First-principles data

At the vdW-DF level, the Cr-Mo-Pd-Zn compound CrMo₂Pd₆Zn₃ in Cmmm (remark: not the ground state) shows a N(E) within ~0.4 eV of EF of 0.578 states/eV per atom, a spin polarisation near the Fermi level of 27.43 % and a highest spin magnetic moment among all atomic sites of 3.144 Bohr magnetons. At the rVV10 level, HfZr₃STe₇ in P3m1 shows a N(E) within ~0.4 eV of EF of 0.348 states/eV per atom, an arithmetic mean of the Voigt and Reuss shear moduli of 18.38 GPa, a polycrystalline Young's modulus (Hill) of 45.65 GPa, a C11 of 73.88 GPa, a C12 of 17.09 GPa and a C13 of 14.76 GPa. At the r2SCAN+rVV10 level, B2 NiAl in Pm-3m shows a N(E) within ~0.4 eV of EF of 0.427 states/eV per atom. At the r2SCAN level, FePtNi2 in F222 shows a N(E) within ~0.4 eV of EF of 0.743 states/eV per atom, a spin polarisation near the Fermi level of -61.93 %, a largest normal-mode wavenumber at the simulation cell's Brillouin-zone center of 268.8 1/cm and a highest spin magnetic moment among all atomic sites of 3.279 Bohr magnetons. According to r2SCAN+SOC, the Fe-Mo-Al compound FeMoAl in P-3m1 (remark: not the ground state) has a N(E) within ~0.4 eV of EF of 0.566 states/eV per atom, a highest spin magnetic moment among all atomic sites of 2.256 Bohr magnetons and a largest orbital moment magnitude on any atom of 0.033 Bohr magnetons. At the r2SCAN level, MgScAg4 in F-43m shows a N(E) within ~0.4 eV of EF of 0.498 states/eV per atom and a largest normal-mode wavenumber at the simulation cell's Brillouin-zone center of 258.6 1/cm. According to PBEsol, the Zr-Ag-Au-Al compound Zr₃AgAu₅Al₃ in Imm2 has a N(E) within ~0.4 eV of EF of 0.356 states/eV per atom, an arithmetic mean of the Voigt and Reuss shear moduli of 24.09 GPa, a polycrystalline Young's modulus (Hill) of 68.49 GPa, a Poisson's ratio (Voigt–Reuss–Hill average) of 0.422, a vL (polycrystal) of 3.968 km s⁻¹ and a polycrystalline transverse sound velocity of 1.460 km s⁻¹. According to vdW-DF3-opt1, V8Se3S in I4mm has a N(E) within ~0.4 eV of EF of 0.782 states/eV per atom and an alloy formation enthalpy from the P4/nmm parent compounds V₂S and V₂Se of 0.457 meV per atom. According to PBEsol, the Y-Pd-Ag compound Y₃PdAg₂ in C2/m has a N(E) within ~0.4 eV of EF of 0.722 states/eV per atom. According to LDA, the Co-Ni-Cu compound Co₃NiCu₈ in P-3m1 has a N(E) within ~0.4 eV of EF of 0.819 states/eV per atom, a spin polarisation near the Fermi level of -51.59 % and a highest spin magnetic moment among all atomic sites of 1.552 Bohr magnetons. At the PBEsol+SOC level, D019 TiAl₃ shows a N(E) within ~0.4 eV of EF of 0.590 states/eV per atom. At the HSE06 level, TaHf₂AlB₈ (tantalum hafnium aluminum boride) in P6/mmm shows a N(E) within ~0.4 eV of EF of 0.139 states/eV per atom. According to PBEsol, ZrNb₄VN₆ (zirconium niobium vanadium nitride) in R3 has a N(E) within ~0.4 eV of EF of 0.323 states/eV per atom, an arithmetic mean of the Voigt and Reuss shear moduli of 193.1 GPa, a polycrystalline Young's modulus (Hill) of 483.0 GPa, a C11 of 579.6 GPa, a C12 of 213.3 GPa and a C13 of 169.0 GPa. According to WC, In6BiSb2Te2Se in C2/m has a N(E) within ~0.4 eV of EF of 0.400 states/eV per atom. According to MGGAC, Hf4Ge3C in Pm-3m has a N(E) within ~0.4 eV of EF of 0.181 states/eV per atom. According to HSE06+D3(BJ), SbAsP₂ in Cm (remark: doubtful: it relaxed to a cell whose proportions differ from the given one's by over 8%) has a N(E) within ~0.4 eV of EF of 0.134 states/eV per atom and an alloy formation enthalpy from the P-3m1 parent compounds AsP and SbP of 7.741 meV per atom. According to r2SCAN+rVV10, CuHfO₃ (copper hafnium oxide) in R3c has a N(E) within ~0.4 eV of EF of 0.328 states/eV per atom, a spin polarisation near the Fermi level of -96.68 % and a highest spin magnetic moment among all atomic sites of 0.658 Bohr magnetons. At the PBEsol level, tetragonal SrNbO₃ shows a N(E) within ~0.4 eV of EF of 0.256 states/eV per atom. At the PBEsol level, Sn₃GeC₂Pb₂ in R3m shows a N(E) within ~0.4 eV of EF of 0.369 states/eV per atom and a largest normal-mode wavenumber at the simulation cell's Brillouin-zone center of 665.8 1/cm. At the optB88-vdW level, Zr3Ti3Te4 in Amm2 shows a N(E) within ~0.4 eV of EF of 0.808 states/eV per atom. At the PBEsol level, the Y-Fe-Ru-Ni compound Y₄FeRuNi₂ in I4/mmm shows a N(E) within ~0.4 eV of EF of 0.690 states/eV per atom, an arithmetic mean of the Voigt and Reuss shear moduli of 45.42 GPa, a polycrystalline Young's modulus (Hill) of 118.7 GPa, a largest normal-mode wavenumber at the simulation cell's Brillouin-zone center of 216.9 1/cm, an alloy formation enthalpy from the P4/mmm parent compounds Y₂RuNi and Y₂FeNi of 3.384 meV per atom and a Poisson's ratio (Voigt–Reuss–Hill average) of 0.307. At the PBEsol level, ZnPbAsSb in Cc shows a N(E) within ~0.4 eV of EF of 0.168 states/eV per atom. At the HSE06 level, NbZr5N6 in P4/mmm shows a N(E) within ~0.4 eV of EF of 0.294 states/eV per atom. At the rev-vdW-DF2 level, the Zn-In-Hg-Al compound Zn₄In₃HgAl₄ in I4mm (remark: doubtful) shows a N(E) within ~0.4 eV of EF of 0.326 states/eV per atom. According to r2SCAN, Hf₃Pd₃CuAu₂In₃ in Imm2 has a N(E) within ~0.4 eV of EF of 0.390 states/eV per atom, a largest normal-mode wavenumber at the simulation cell's Brillouin-zone center of 165.3 1/cm and an alloy formation enthalpy from the F-43m parent compounds HfPdCuIn and HfPdAuIn of 4.313 meV per atom. At the HSE06 level, Sr₂Cu₃O₅ (strontium copper oxide) in Cmmm shows a N(E) within ~0.4 eV of EF of 0.211 states/eV per atom. At the r2SCAN level, the Mn-Fe compound MnFe₅ in P2/m (remark: doubtful: the cell isn't fully relaxed) shows a N(E) within ~0.4 eV of EF of 0.938 states/eV per atom, a spin polarisation near the Fermi level of -45.39 % and a highest spin magnetic moment among all atomic sites of 3.152 Bohr magnetons. According to MGGAC, NaCl-type HfC has a N(E) within ~0.4 eV of EF of 0.110 states/eV per atom. At the LDA (VWN) level, TiGaN2 in P4/mmm shows a N(E) within ~0.4 eV of EF of 0.353 states/eV per atom. According to r2SCAN+D3(BJ), Ag2BrCl3 in Pm has a N(E) within ~0.4 eV of EF of 0.643 states/eV per atom. According to HSE06, the Ta-Sn compound TaSn in I4/mmm has a N(E) within ~0.4 eV of EF of 0.575 states/eV per atom and a largest normal-mode wavenumber at the simulation cell's Brillouin-zone center of 196.4 1/cm. According to HSE06, Sc₅FeS₆ (scandium iron sulfide) in P-31m (remark: not the ground state) has a N(E) within ~0.4 eV of EF of 0.321 states/eV per atom, a spin polarisation near the Fermi level of -11.24 % and a highest spin magnetic moment among all atomic sites of 2.900 Bohr magnetons.